Calculated properties

compound & system & theory & remark & result \\
\hline
bare Ru(0001) surface & (1-ethyl-1,4-cyclohexadiene)(ethylbenzene)ruthenium adsorbed on a full inhibitor layer of (dimethylamino)trimethylsilane (bound by SiMe3(NMe2) → SiC5H14N* + ½ H2; 1.9 per nm²), lateral cell area: 1.57 nm² & optB88-vdW//r2SCAN+rVV10 & not checked against measurements & adsorption energy of the intact molecule, negative when bound -0.95 eV \\
amorphous HfO$_{2}$ with 6.7 OH per 100 Å² of surface & reaction [C6H4N3]* + HfCp(NMe2)3 → NMe2* + [C6H4N3]Hf(C5H5)(NMe2)2* (HfCp(NMe2)3 = (cyclopentadienyl)tris(dimethylamido)hafnium) at a full inhibitor layer of benzotriazole (bound by benzotriazole + OH* → C6H4N3* + H2O; 4.2 per nm²), 1.19 nm² supercell, gas pressure 10 Pa & transition-state theory on rev-vdW-DF2//r2SCAN+rVV10 & not checked against measurements; a higher saddle may lie on the way; a product has no bond to the surface, and might desorb; from a constrained structure, not a true saddle; one patch of a glass that a learned potential made; with estimated vibrations & log₁₀ of the net reaction rate per surface site (s⁻¹) at 150 °C, side reactions ignored -33.4; log₁₀ of the net reaction rate per surface site (s⁻¹) at 250 °C, side reactions ignored -28.4; log₁₀ of the net reaction rate per surface site (s⁻¹) at 350 °C, side reactions ignored -25.0 \\
amorphous Al$_{2}$O$_{3}$ with 7.2 OH per 100 Å² of surface & reaction O-H* + MoCl5 → O-MoCl4* + HCl at a full inhibitor layer of 1,2-ethanedithiol (bound by ethanedithiol + OH* → C2H5S2* + H2O; 2.7 per nm²), 1.11 nm² supercell, gas pressure 10 Pa & transition-state theory on r2SCAN+rVV10 & not checked against measurements; an unconfirmed saddle; one patch of a glass that a learned potential made; the slab has a lower form; with estimated vibrations & log10 of the forward prefactor in s⁻¹ at 400 °C, with the adsorbed state as the initial state 12.0; log10[k(400 °C)/s⁻¹] for the adsorbed precursor state reacting -1.8 \\
bare Cu(111) surface & tricarbonyl(1,3-cyclohexadiene)ruthenium adsorbed on a full inhibitor layer of acetylacetone (enol) (bound by Hacac → C5H7O2* + ½ H2; 2.7 per nm²), 1.48 nm² supercell, gas pressure 10 Pa & transition-state theory on r2SCAN+rVV10 & not checked against measurements; the inhibitors move aside, over an unknown barrier; with estimated vibrations & log10(θ) at adsorption-desorption equilibrium for the intact molecule, 250 °C, reactions ignored -11.6 \\
hydroxylated (0001) surface of hexagonal La$_{2}$O$_{3}$ with 10.0 OH groups per nm² & reaction O-H* + Ru(tmm)(CO)3 → O-Ru(CO)3(tmm·H)* (Ru(tmm)(CO)3 = tricarbonyl(trimethylenemethane)ruthenium), lateral cell area: 1.20 nm² & HSE06-D3(BJ)//r2SCAN+rVV10 & not checked against measurements; the slab has a lower form; the surface has many forms, and lower ones may exist & ΔE$_{rxn}$ (separated reactants → adsorbed products) -0.32 eV \\
bare W(110) surface & WCl5 adsorbed on a full inhibitor layer of aniline (bound by aniline → C6H6N* + ½ H2; 2.7 per nm²), less one molecule per cell,, lateral cell area: 1.48 nm² & transition-state theory on rev-vdW-DF2//r2SCAN+rVV10 & not checked against measurements; with estimated vibrations & Arrhenius E$_{des}$ for intact molecular desorption at 400 °C 4.49 eV; log10 of the first-order rate constant for molecular desorption in s⁻¹ at 250 °C -25.7; log10 of the first-order rate constant for molecular desorption in s⁻¹ at 400 °C -16.0; log10 of the first-order rate constant for molecular desorption in s⁻¹ at 550 °C -9.9 \\
bare TiN(100) & full inhibitor layer of octylphosphonic acid (bound by OctPO3H2 → PC8H18O3* + ½ H2), 1.78 nm² cell, 5.0 molecules per nm² & r2SCAN+rVV10 & its electronic state is in doubt; the layer may not be full & mean interatomic distance of the O-Ti bonds to the surface 2.05 Å; average total Bader charge of the largest chemisorbed fragment of a molecule -0.70 e; Δμ per cell vs. the uninhibited surface (positive for positive end outward) -0.38 e Å \\
bare Mo(110) & reaction MoO2Cl2 → MoOCl2* + O* at a full inhibitor layer of (dimethylamino)dimethyl(octyl)silane (bound by SiMe2(nOct)(NMe2) → SiC12H28N* + ½ H2; 2.6 per nm²), 1.54 nm² cell, gas at 10 Pa & transition-state theory on r2SCAN+rVV10 & not checked against measurements; from a constrained structure, not a true saddle; the adsorbed precursor is ionized, so this holds only at about one per cell; the top may be a constrained point on the way into the layer; with estimated vibrations & Arrhenius activation energy at 400 °C, relative to the adsorbed state 0.77 eV; log10 of the forward prefactor in s⁻¹ at 400 °C, with the adsorbed state as the initial state 11.8; log10[k(400 °C)/s⁻¹] for the adsorbed precursor state reacting 6.1 \\
amorphous MoO$_{3}$ with 4.1 × 10¹⁴ OH/cm² (model of Mo native oxide) & reaction Ru(EtCp)2 → C14H17Ru* + H* (by C-H scission; Ru(EtCp)2 = bis(ethylcyclopentadienyl)ruthenium) at a full inhibitor layer of 3-hexyne (bound by hexyne + H* → C6H11*; 2.7 per nm²), lateral cell area: 1.46 nm² & r2SCAN+rVV10 & not checked against measurements; one patch of a glass that a learned potential made & ΔE$_{rxn}$ (separated reactants → adsorbed products) -0.19 eV \\
hydroxylated monoclinic ZrO2(-111), with 4.5 bridging OH per nm², carrying the product of O-H* + Mo(NtBu)2(NMe2)2 → O-Mo(NtBu)2(NMe2)* + HNMe2 & reaction Mo(NtBu)2(NMe2)* + H2 → MoH(NtBu)2* + HNMe2, 1.33 nm² supercell, gas pressure 10 Pa & transition-state theory on rev-vdW-DF2//r2SCAN+rVV10 & not checked against measurements & Arrhenius activation energy at 250 °C, relative to the adsorbed state 1.65 eV; log10[k(250 °C)/s⁻¹] for the adsorbed precursor state reacting -5.3; log k$_{b}$ (base 10, backward reaction, s⁻¹) at 250 °C -1.1; Arrhenius-form activation energy for release of the gaseous product from the surface at 250 °C 0.64 eV; log10 of the desorption rate constant of the gaseous product in s⁻¹ at 250 °C 11.5; log10 of the reaction probability per impingement at T = 250 °C -18.4 \\
amorphous SiO$_{2}$ with 4.1 OH per 100 Å² of surface & reaction Ru(tmm)(CO)3 → Ru(tmm)(CO)2* + CO (Ru(tmm)(CO)3 = tricarbonyl(trimethylenemethane)ruthenium) at a full inhibitor layer of (dimethylamino)dimethyl(octyl)silane (bound by SiMe2(nOct)(NMe2) + H* → SiC10H23* + C2H7N; 2.8 per nm²), less one molecule per cell,, lateral cell area: 1.45 nm² & rev-vdW-DF2//r2SCAN+rVV10 & not checked against measurements; one patch of a glass that a learned potential made; the reference layer relaxed to a lower form; the slab has a lower form & ΔE$_{rxn}$ (separated reactants → adsorbed products) 1.01 eV \\
distorted bare cubic TaN(100) surface & reaction [C6H5N]H* + MoO2Cl2 → [C6H5N]MoO2Cl* + HCl at a full inhibitor layer of aniline (bound by aniline → C6H6N* + ½ H2; 3.9 per nm²), lateral cell area: 1.54 nm² & optB88-vdW//r2SCAN+rVV10 & not checked against measurements; from a constrained structure, not a true saddle; its electronic state is in doubt; the ideal slab's distortion is peculiar to this cell & transition-state energy referenced to the reactants at infinite separation 1.39 eV \\
Ge(100)-(2×1), with one H on each dimer atom & reaction Ge-H* + Ru(EtCp)2 → Ge-Ru(EtCp)* + EtCpH (Ru(EtCp)2 = bis(ethylcyclopentadienyl)ruthenium), 1.28 nm² cell & optB88-vdW//r2SCAN+rVV10 & not checked against measurements & ΔE$_{rxn}$ (separated reactants → adsorbed products) 0.32 eV; reaction energy from the separated reactants to the separated products 1.55 eV; by-product desorption energy 1.23 eV \\
amorphous WO3 with 4.1 OH per nm² (a model of tungsten's native oxide), carrying the product of O-H* + Ru(dmbd)(CO)3 → O-Ru(CO)3(dmbd·H)* & reaction Ru(CO)3(dmbd·H)* + H2 → RuH(CO)3* + dmbd·H2, lateral cell area: 1.46 nm² & HSE06-D3(BJ)//r2SCAN+rVV10 & not checked against measurements; a higher saddle may lie on the way; one patch of a glass that a learned potential made & activation barrier from the adsorbed state 0.96 eV; transition-state energy referenced to the reactants at infinite separation 0.81 eV \\